Calculated properties

When substitutional In on the Mg site (InMg) (site 3 of 3) in Hf3Mg5 (P4/mmm) (substituted fraction x = 1/20) is calculated with r2SCAN (remark: doubtful), the substitution energy is -0.41 eV.
When substitutional Sn on the Al site (SnAl) in AlZn8Mg3 (R3m) (substituted fraction x = 1/4) is calculated with HSE06 (remark: doubtful: it includes the strain energy of another functional's geometry), the substitution energy is 0.07 eV.
When substitutional B on the C site (BC) (site 2 of 3) in Zr8C5N3 (R-3m) (substituted fraction x = 1/10) is calculated with LDA (remark: doubtful: it includes the strain energy of another functional's geometry), the substitution energy is 0.88 eV.
We ran MACE-MPA-0 (machine-learned potential) on substitutional O on the B site (OB) in orthorhombic RuB2 (substituted fraction x = 1/16) and found that its substitution energy is 0.38 eV.
When substitutional Cl on the Se site (ClSe) (3-fold site) in CuLaSe2 (P21/c) (substituted fraction x = 1/16) is calculated with r2SCAN+D3(BJ) (remark: doubtful: it includes the strain energy of another functional's geometry), the substitution energy is 0.44 eV.
We ran HSE06 on Ca substituting for Sr (14-fold site) in Sr3Pd (Cmcm) (1 in 18) and found that its substitution energy is 0.00 eV.
We ran LDA on Ge substituting for Sb in InGa3P3Sb (Pmm2) (1 in 4) (remark: doubtful: it includes the strain energy of another functional's geometry) and found that its substitution energy is 0.01 eV.
We ran HSE06 on substitutional Nb on the Ti site (NbTi) in ZnNiPtTi (I-4m2) (substituted fraction x = 1/8) and found that its substitution energy is 1.40 eV.
We ran HSE06 on substitutional Be on the P site (BeP) (site 1 of 4) in beta-ZnP2 (P21/c) (substituted fraction x = 1/32) (remark: doubtful) and found that its substitution energy is 2.00 eV.
We ran PET-OMat-S (machine-learned potential) on substitutional Ge on the Ga site (GeGa) in ordered In0.5Ga0.5S0.5Se0.5 (C2/m) (substituted fraction x = 1/6) (remark: doubtful: it includes the strain energy of another functional's geometry) and found that its substitution energy is 1.21 eV.
When substitutional S on the N site (SN) (next to 1 Al and 3 Ga) in ordered Ga0.5Al0.5N (R3m) (substituted fraction x = 1/16) is calculated with PBEsol+D3 (remark: doubtful: it includes the strain energy of another functional's geometry), the substitution energy is 2.53 eV.
When substitutional Si on the In site (SiIn) in InZnCa (Pnma) (substituted fraction x = 1/8) is calculated with HSE06 (remark: doubtful: it includes the strain energy of another functional's geometry), the substitution energy is 0.28 eV.
When substitutional In on the Mo site (In_Mo) in VMo2ZrS8 (Imm2) (substituted fraction x = 1/4) is calculated with PET-OMat-S (machine-learned potential) (remark: doubtful: it includes the strain energy of another functional's geometry), the substitution energy is 4.07 eV.
We ran PET-MAD-S 1.6 (machine-learned potential) on substitutional Ca on the Mg site (CaMg) (site 2 of 2) in clinopyroxene MgGeO3 (substituted fraction x = 1/8) and found that its substitution energy is -0.59 eV.
When Pd substituting for Zn in Y5Zn2Bi (I4/mcm) (1 in 8) is calculated with BEEF-vdW (remark: doubtful: it includes the strain energy of another functional's geometry), the substitution energy is -0.99 eV.
When substitutional Sb on the Se site (SbSe) (site 3 of 4) in wurtz-kesterite ZnLi2GeSe4 (substituted fraction x = 1/16) is calculated with r2SCAN, the substitution energy is 2.37 eV.
When substitutional Ti on the Y site (TiY) (site 1 of 2) in Y6AsN2S2 (C2/m) (substituted fraction x = 1/24) is calculated with PBEsol, the substitution energy is 1.44 eV.
We ran HSE06 on substitutional F on the S site (FS) (4-fold site) in Mo3S4 (R-3) (substituted fraction x = 1/16) (remark: doubtful: it includes the strain energy of another functional's geometry) and found that its substitution energy is -1.15 eV.
When substitutional Hf on the Ti site (HfTi) in Co3TaTi2 (P4/mmm) (substituted fraction x = 1/8) is calculated with PET-OMat-S (machine-learned potential), the substitution energy is 0.33 eV.
We ran SevenNet-0 (machine-learned potential) on substitutional N on the O site (NO) (next to 2 Bi and 1 In) in BiInO4 (P2/c) (substituted fraction x = 1/16) and found that its substitution energy is 4.12 eV.
When substitutional W on the Nb site (WNb) in BiPd9Nb2 (P4/mmm) (substituted fraction x = 1/4) is calculated with HSE06, the substitution energy is 2.35 eV.
When substitutional Sn on the Ta site (SnTa) in 2H-TaS2 (substituted fraction x = 1/8) is calculated with rev-vdW-DF2 (remark: doubtful: it includes the strain energy of another functional's geometry), the substitution energy is 4.71 eV.
When I substituting for S in HgTl4S2 (P-1) (1 in 10) is calculated with HSE06 (remark: doubtful), the substitution energy is 0.34 eV.
We ran LDA on Pd substituting for Si in ZrSiO4 (I41/amd) (1 in 6) (remark: doubtful: it includes the strain energy of another functional's geometry) and found that its substitution energy is 11.11 eV.